DFT results

tetragonal F6FeLiMg [P4_2nm]
functional: PBE
volume per atom: 11.4 Å³/atom